Calculated properties

With r²SCAN+rVV10, we obtain for CaLa₂MgN (P4/mmm) a plasma frequency of 3.21 eV, an rms electron group velocity at EF of 3.55 ×10⁵ m/s, a resistivity–mean free path product (ρλ) of 17.7 ×10⁻¹⁶ Ω m², a minimum plasma frequency of 3.10 eV, a maximum Drude plasma frequency of 3.41 eV and a resistivity × MFP along the best axis of 17.6 ×10⁻¹⁶ Ω m².

Calculations on ordered Ba₀.₇₅Ca₀.₂₅F₂ (I4/mmm) with HSE06 hybrid DFT yield a calculated electronic band gap of 8.5 eV.

With r2SCAN meta-GGA, we obtain for FeN (Pmmn) a NN Fe–N separation of 1.90 angstrom.

With r²SCAN+rVV10, we obtain for La5Au2N2 (Ima2) a rigidity modulus of 20.5 GPa, a tensile modulus of 56.2 GPa, a Poisson ratio (ν) of 0.37, a mass density of 7.76 g/cm^3, a K of 70.8 GPa and an AU of 0.18.

Calculations on K₂MnCr₂Te₆ (C2/m) with r²SCAN+rVV10 yield an average QTAIM charge of K of 0.79 e, an average QTAIM charge of Mn of 0.92 e, an average QTAIM charge of Cr of 1.04 e and an average QTAIM charge of Te of -0.76 e.

Calculations on C16H11ClO2 (P-1) with r²SCAN+rVV10 yield an atomic volume of 10 Å³/atom.

Calculations on Rb₂HfBr₄F₂ (C2/m) with r²SCAN+rVV10 yield an electron effective mass along the b axis of 0.77 m_e and an electron effective mass at 19° from [101̄] of 4.8 m_e.

With r²SCAN+U, we obtain for BiCoTeO₆ (P3̄1c) an EFG Vzz (Bi) of -15.2 ×10²¹ V/m², an electric field gradient asymmetry η at the bismuth nucleus of 0.00, a Bi quadrupolar coupling constant CQ (absolute value) of 156 MHz, a highest-frequency Bi NQR line of 25.9 MHz, an EFG Vzz (Co) of -0.26 ×10²¹ V/m² and an electric field gradient asymmetry η at the cobalt nucleus of 0.00.